Computed values

Crystal  Space group  System  Functional  Remark  Result
SiO2 on biaxially strained Si0.75Ge0.25(001) (in-plane lattice constant of Si)  -  Si dangling bond (backed by two Si and one Ge, a model of the Pb1 centre) near the interface, 1.0 Å into the Si0.75Ge0.25 from interface 1, total charge -1, reaction: Si-H + H in a bond of the channel → bare Si + H2  HSE06 + transition-state theory with a kT/h prefactor  one path at one site in one model; the bonds that change differ from those named; the products have a lower arrangement; this method missed its lab check  log10 of the backward rate constant in s⁻¹, including ZPE correction, at 125 °C 0.2; log10 of the backward rate constant in s⁻¹, including ZPE correction, at 400 °C 5.6
HfBr4 on mono-Cl-terminated Si(100)-(2×1), both dimer atoms carrying one Cl each  -  coverage 0.85 per nm², intact  rev-vdW-DF2//r2SCAN+rVV10  not checked against measurements; at best metastable, as a reacted form is lower in r2SCAN+rVV10  E_ads (negative for stable adsorption) -0.33 eV
wurtzite Al0.67Sc0.33N doped with 8.33% In on the cation sites  -  stress-free, one quasi-random Al28Sc16In4N48 cell  DFT-LDA  the same calculation in r2SCAN+rVV10 missed its lab check  ε∞ perpendicular to c 5.54; electronic contribution-only relative permittivity ε∞,33, 3 ∥ c 5.86
the reaction CH3C(CH)CHC(CH2)CH3* + O* → CH3C(C)CHC(CH2)CH3* + OH* on Ru(0001)  -  -  r2SCAN+rVV10//rev-vdW-DF2  the same calculation in rev-vdW-DF2 missed its lab check  barrier height from the separately adsorbed reactants 1.53 eV
gaseous Ta(NMe2)4Cl  -  from the crystal with space group P21/c, 4 formula units per primitive cell  rev-vdW-DF2  -  molecular dipole moment 3.78 D; average Ta–Cl bond length 2.465 Å; average Ta–N bond length 2.002 Å
subsurface interstitial H under the Al(111) surface  -  2.0 H atoms/nm², most stable site 2.15 to 4.3 Å deep  rev-vdW-DF2  -  maximum host-atom displacement 0.16 Å; energy penalty for host lattice deformation 0.17 eV
single gas-phase pair of neutral Rh and Lu atoms  -  lowest electronic state found, positive if the Lu end is positive  scalar-relativistic r2SCAN  -  electric dipole moment at an internuclear distance of 1.4 Å 1.19 D; electric dipole moment at an internuclear distance of 1.5 Å 1.17 D; electric dipole moment at an internuclear distance of 1.6 Å 1.07 D; electric dipole moment at an internuclear distance of 1.8 Å 1.01 D; electric dipole moment at an internuclear distance of 2 Å 1.40 D
initially bare monoclinic HfO2(-111), then modified (O replaced by 2 Cl: 0.8 per nm²)  -  recoil ejection of Cl from the surface, kick along the outward normal to the Cl atom, which has 2 Cl-Hf bonds to the surface and lies 0.20 Å below the highest atom, 1.31 nm² cell at 0 K  RPBE on r2SCAN geometries  not checked against measurements  ΔE for removal of neutral Cl to infinity (all atoms frozen) 5.15 eV
wurtzite AlN  -  C_N–Li_Al complex, in its lowest form at each charge  r2SCAN meta-GGA  the pair may not be bound; not checked against measurements  lowest diagonal component of the elastic dipole tensor in its principal axes, for charge state -3 and a Fermi level at the valence band edge (positive if it swells the crystal) -11.5 eV; middle principal elastic dipole moment at charge -3, Fermi level at VBM (sign convention: positive expands the crystal) 27.1 eV; highest principal component of the elastic dipole tensor, P_max (charge state -3, Fermi level at the valence band maximum, positive for expansion of the host) 27.1 eV
aqueous-phase Ge–O bond cleavage by H2O in the Ge(OH)2F-OSiH3 model cluster for the oxide of SiGe  -  3 further explicit waters, in pure water, associative path  LC-ωPBE-D3(BJ)/SMD//B3LYP-D4  this method missed its lab check; the change with temperature is unreliable  log10 of the pseudo-first-order Eyring rate constant per bond in s⁻¹ at 80 °C in pure water 7.1; log10 of the pseudo-first-order Eyring rate constant per bond in s⁻¹ at 160 °C in pure water 6.6
gaseous Si(nPr)  -  name: propylsilicon  ωB97M-V without VV10//ωB97X-D3(BJ)  -  molecular dipole moment 1.25 D
reaction Rh(C2H4)2Cp(g) + 1/2 H2(g) → Rh(s) + CpH(g) + 2 C2H4(g)  -  -  RPBE//rev-vdW-DF2  this method missed its lab check, putting depositions too far uphill  reaction energy (electronic) 0.00 eV; Gibbs free energy of reaction at 200 °C and 1 bar partial pressure of each gas -1.23 eV; Gibbs free energy of reaction at 300 °C and 1 bar partial pressure of each gas -1.48 eV; Gibbs free energy of reaction at 400 °C and 1 bar partial pressure of each gas -1.72 eV
aqueous-phase reaction [Zr(OH)2(H2O)6]²⁺ + C5H8O2 → [Zr(C5H7O2)(OH)(H2O)4]²⁺ + 3 H2O  -  ligand, in any protonation state: acetylacetonate  ωB97M-V/SMD//B3LYP-D4 with 12 explicit outer waters  not checked against measurements, and ωB97M-V/SMD's mean absolute error on binding constants is 1.8 log units  log10(Keq) at T = 25 °C 5.0; standard reaction Gibbs energy at 25 °C -28.8 kJ/mol
InGaZnO4  P2/m  N_O–V_In complex, Ga and Zn ordered in rows, charge +4, C1 symmetry, local vibrational mode: the 5th highest of 5, mostly of atoms other than the defect's N  r2SCAN meta-GGA  its lab check passed, but had no case like this; the structure may be metastable in r2SCAN; may lie within the host's longitudinal optical band  harmonic ¹⁴N → ¹⁵N isotope shift for the defect N atom -1.9 cm⁻¹
amorphous In-Ga-Zn oxide (In:Ga:Zn = 2:3:1)  -  In atom (bonded to 5 O; 2.88 Å from the defect) at an O vacancy holding two H (charge +2; as one H on metal and a hydroxyl; the missing O was bonded to 2 In, 1 Ga and 1 Zn; nearest metals Ga at 1.8 Å, In at 2.2 Å, Zn at 2.5 Å, In at 2.5 Å and In at 3.6 Å)  r2SCAN meta-GGA  not checked against measurements; a learned potential made the glass; without the cell's charged background, about 0.2 eV higher per unit of positive charge; with the core hole its sign may differ  initial-state chemical shift of the In 1s binding energy from its mean in the defect-free film 0.18 eV; initial-state In 1s core-level binding energy shift relative to the same atom in the defect-free structure 0.11 eV
amorphous Ga2O3 (a-Ga2O3)  -  Ga atom (bonded to 5 O; 3.77 Å from the defect) at interstitial H (charge -1; as H on metal; nearest metals Ga at 1.6 Å, Ga at 2.8 Å, Ga at 2.9 Å, Ga at 3.0 Å and Ga at 3.2 Å)  LAK on r2SCAN geometries  such values missed their lab check; a learned potential made the glass; usually not the lowest form at this charge  ⁷¹Ga quadrupolar coupling constant C_Q 18.1 MHz
dissociative ionization of gas-phase IrHF3 by electron impact to give IrHF2⁺ + F + 2e⁻  -  -  B2GP-PLYP-D3(BJ)//ωB97X-D3(BJ)  not checked against measurements  0 K thermochemical limit for the reaction 13.18 eV
amorphous ternary oxide containing gallium and zinc in a mole ratio of 1 to 2  -  O atom (bonded to 4 Zn at 1.92 to 2.00 Å), defect-free, quenched sample 2  HSE06 on r2SCAN geometries  such values missed their lab check; a learned potential made the glass  ¹⁷O QCC (C_Q) 2.14 MHz
NiAs-type RhTe  -  (0001) top surface, current along [11-20], single crystal with fully diffuse surfaces  r2SCAN + a Boltzmann size-effect model  not checked against measurements; its bulk resistivity comes from a calculation that missed its lab check  square-wire resistivity at 295 K and 5 nm linewidth 57.2 μΩ cm; square-wire resistivity at 295 K and 10 nm linewidth 41.7 μΩ cm; square-wire resistivity at 295 K and 20 nm linewidth 34.4 μΩ cm
bare 4H-SiC(11-20)  -  etch step CH3F(g) → CH3 (on 1 Si) + F (on 1 Si) (CH3F breaking its C-F bond), 1.07 nm² cell  r2SCAN+rVV10  -  r(F-C) at the TS, bond broken 1.94 Å; lower bound on the imaginary frequency of the transition state 574 cm⁻¹
amorphous Al2O3 with 7.2 OH per 100 Å² of surface  -  Mo(C6H6)2 adsorbed on a full inhibitor layer of acetylacetone (enol) (bound by Hacac + OH* → C5H7O2* + H2O; 3.6 per nm²), 1.11 nm² cell  transition-state theory on rev-vdW-DF2//r2SCAN+rVV10  not checked against measurements; a structure isn't fully relaxed; one patch of a glass that a learned potential made; the slab has a lower form; with estimated vibrations  kB T² d ln k_des/dT for molecular desorption at 250 °C 0.47 eV; log10(k_des/s⁻¹) for molecular desorption at 150 °C 10.8; log10(k_des/s⁻¹) for molecular desorption at 250 °C 11.9; log10(k_des/s⁻¹) for molecular desorption at 350 °C 12.6
bare monoclinic ZrO2(-111)  -  ordered monolayer of the carboxylic acid C11H5F17O2 (R-COOH → RCOO* + H*, R = 1H,1H,2H,2H-perfluorodecyl, H* on a surface anion), 3.38 molecules per nm², 3 per cell  BEEF-vdW on rev-vdW-DF2 geometries  this kind of calculation missed its lab check; such changes were mostly too negative  ΔWF upon coating (vacuum-level offset, band bending not included) -0.05 eV
gas-phase reaction RhCp(cod) + NH3 → Rh(NH2)(cod) + CpH  -  cod: 1,5-cyclooctadiene  ωB97M-V//PBE0-D3(BJ)  not checked against measurements  ΔH_298K for the reaction 212.3 kJ/mol; reaction Gibbs energy, ΔrG, at T = 298 K and p = 1 bar 202 kJ/mol; reaction Gibbs energy, ΔrG, at T = 500 K and p = 1 bar 194 kJ/mol; reaction Gibbs energy, ΔrG, at T = 700 K and p = 1 bar 185 kJ/mol
clean (111) surface of copper  -  reaction AlEt3 → C6H14Al* + H* (by C-H scission; AlEt3 = triethylaluminium), 0.88 nm² cell  optB88-vdW//r2SCAN+rVV10  r2SCAN+rVV10 missed its lab check on barriers; crowded by its periodic images  activation barrier from the adsorbed state 0.93 eV; transition-state energy referenced to the reactants at infinite separation -0.17 eV
wurtzite AlN(0001) film sandwiched between Ti-terminated TiN(111) electrodes under short-circuit conditions  -  6 cation planes thick, rock-salt TiN strained to fit the film, abrupt single-domain model  spin-polarized r2SCAN+rVV10 on geometries relaxed without spin  the same calculation in HSE06 missed its lab check; the film is so thin that its interfaces distort its middle; sensitive to spin  n-type SBH (polarization away from the interface) 2.31 eV; electron Schottky barrier height with polarization pointing toward the interface 2.47 eV; p-type Schottky barrier with polarisation pointing away from the interface 2.63 eV; hole barrier height for polarization directed toward the interface 2.47 eV
Ir(111) with a terrace F coverage of 8.8 nm⁻²  -  etch step *IrF3 + *F → IrF4(g) (the Ir is an adatom, and takes F from the terrace), 1.02 nm² cell  rev-vdW-DF2//r2SCAN+rVV10  not checked against measurements; the open-shell product is less sure  E_rxn to the isolated products 2.82 eV; energy change on desorption of the gaseous product 2.22 eV; negative of the adsorption energy of the gaseous product in its most stable adsorbed form found 2.28 eV
amorphous Si46N32C26H28 (SiCN:H, [H] = 21 at.%)  -  reaction Si-N + HF → Si-F + H-N of one molecule with one Si-N bond, at one 1.79 Å bond picked as typical, with the attacked Si bonded to 3 N and 1 C, and the leaving N to 3 Si at angles of 116° and 120° to the bond  r2SCAN+rVV10  the glass is a bond-switching model; this glass's gap and easiest reactions may be those of defects  ZPE(pre-reaction complex) − ZPE(free molecule) − ZPE(empty glass) 0.06 eV
gaseous SnH3(NHtBu)  -  name: (tert-butylamido)trihydridotin  ωB97X-D3(BJ)  -  Hirshfeld charge of the tin atom 0.42 e; stockholder (Hirshfeld) charge on each H atom attached solely to the central Sn -0.09 e; Hirshfeld charge on the tert-butylamido ligand -0.14 e
gaseous BEt2  -  name: diethylboron  CCSD(T)//ωB97X-D3(BJ)  not checked against measurements  vertical IP 7.11 eV; E(neutral) − E(anion) with both at the neutral equilibrium geometry 0.21 eV; AEA 0.37 eV; vertical detachment energy of the anion 0.54 eV
wurtzite CoO(0001) with 5.7 bridging OH per nm² (a model of cobalt's native oxide)  -  MoCl5 adsorbed on a full inhibitor layer of acetic acid (bound by AcOH + OH* → C2H3O2* + H2O; 5.7 per nm²), less one molecule per cell,, 1.40 nm² cell  transition-state theory on r2SCAN+rVV10  not checked against measurements; it binds more strongly between the inhibitors; with estimated vibrations  kB T² d ln k_des/dT for molecular desorption at 400 °C 1.35 eV; base-10 logarithm of the Arrhenius A factor for non-dissociative desorption in s⁻¹ at 400 °C 17.1; log10(k_des/s⁻¹) for molecular desorption at 250 °C 4.0; log10(k_des/s⁻¹) for molecular desorption at 400 °C 6.9; log10(k_des/s⁻¹) for molecular desorption at 550 °C 8.7
I loss from MoO2I* to give MoO2* and I* on the Si-terminated (10-11) facet of hexagonal-phase MoSi2  -  -  optB88-vdW//rev-vdW-DF2  this method puts whole depositions too far uphill; the surface itself rearranges  reaction energy for separately adsorbed reactants and products -0.15 eV
the gas-phase reaction Ir(iPr-amd)(C2H4)2 + H2 → IrH(C2H4)2 + HiPr-amd  -  iPr-amd: N,N'-diisopropylacetamidinato  CCSD(T)//PBE0-D3(BJ)  not checked against measurements  ΔH_298K for the reaction 124.4 kJ/mol